Calculated properties

Crystal; System; Functional; Remark; Result
an O vacancy with added F near the interface of amorphous SiO2 on amorphous InGaZnO4; 1.3 Å into the amorphous InGaZnO4 from interface 1; HSE06; "one site in one model; a lower structure may be missing; not checked against measurements"; "defect passivation energy, F2 molecule reference, mid-gap Fermi level of amorphous InGaZnO4 (negative = energy released) -2.99 eV; reaction energy of passivation by HF with release of 1/2 H2, Fermi level at midgap of amorphous InGaZnO4 (negative = exothermic) -0.09 eV"
an O vacancy with added 2 F near the interface of amorphous Al2O3 on amorphous InGaZnO4; 6.6 Å into the amorphous InGaZnO4 from interface 2; r²SCAN; "one site in one model; a lower structure may be missing; not checked against measurements"; "defect passivation energy, F2 molecule reference, mid-gap Fermi level of amorphous InGaZnO4 (negative = energy released) -6.06 eV; energy of the passivation reaction with 2 HF that releases H2 (negative = exothermic), E_F at midgap of amorphous InGaZnO4 -0.42 eV"